Calculated properties

## cubic Ar$_{2}$NaSbF$_{6}$ in Fm$\bar{3}$m
DFT-HSE06 results
computed energy band gap: 7.3 eV

## rhombohedral K$_{3}$AsO$_{3}$S in R3c
DFT-HSE06 results
computed energy band gap: 4.8 eV